Co7P4 [P-6m2], neutral H interstitial, 33-atom cell
functional: DFT-PBEsol
density of states within about 0.4 eV of the Fermi level: 0.961 states/eV per atom
spin polarisation near the Fermi level: -16.24 %
net spin moment of the cell: 0.582 μB
largest spin moment on one atom: 0.459 μB

MnB2 [P6/mmm]
functional: DFT (LDA)
density of states within about 0.4 eV of the Fermi level: 0.302 states/eV per atom
largest spin moment on one atom: 2.099 μB
experiment: ordered moment = 2.6 μB (for Mn, 77 K)

cubic InTe [Fm-3m, no. 225], iodine replacing tellurium (I_Te), 1 in every 16 substituted
functional: DFT-PBEsol
density of states within about 0.4 eV of the Fermi level: 0.455 states/eV per atom

tetragonal In6NiCuPd4 [I4/mmm, no. 139]
functional: DFT-PBEsol
density of states within about 0.4 eV of the Fermi level: 0.309 states/eV per atom
shear modulus (Hill average): 33.78 GPa
Young's modulus (Hill average): 93.32 GPa
highest zone-centre vibration of the computed cell: 174.6 cm⁻¹
energy of mixing from Pd2CuIn3 and Pd2NiIn3 in the P4/mmm structure: -0.912 meV/atom
Poisson's ratio (Hill average): 0.382

tetragonal Ir3Ti2Ca [P4/mmm, no. 123], neutral calcium monovacancy (V_Ca), cell size N_atoms = 54
functional: rMS-RPBEl
density of states within about 0.4 eV of the Fermi level: 0.499 states/eV per atom

trigonal In8FeTi15N8 [P3m1, no. 156]
functional: rev-vdW-DF2
density of states within about 0.4 eV of the Fermi level: 0.562 states/eV per atom
spin polarisation near the Fermi level: -5.63 %
largest spin moment on one atom: 2.291 μB

orthorhombic Ga3Tl6Zr2Hf [Fmmm, no. 69]
functional: HSE12s
density of states within about 0.4 eV of the Fermi level: 0.301 states/eV per atom
energy of mixing from ZrTl2Ga and HfTl2Ga in the I4/mmm structure: -0.485 meV/atom

trigonal SnCu2SrSb2 [P-3m1, no. 164], neutral copper monovacancy (V_Cu), cell size N_atoms = 24
functional: DFT (r2SCAN)
density of states within about 0.4 eV of the Fermi level: 0.231 states/eV per atom